First-principles data

r2SCAN gives BaAg2SiO4 [I-42m] a 4d-projected electron count per Ag site in the occupied bands of 9.9, an Ag 4d-band center vs. VBM (occupied states) of -2.82 eV, a 5p-projected electron count per Ba site in the occupied bands of 5.9, a Ba 5p-band center vs. VBM (occupied states) of -12.27 eV, a 3p-projected electron count per Si site in the occupied bands of 0.9 and a Si 3p-band center vs. VBM (occupied states) of -5.17 eV.